DFT results

Ba2ZrTiO6 (I4/mmm, no. 139) was studied in SevenNet-l3i5 (machine-learned potential), where its formation enthalpy equals -3.16 eV per atom.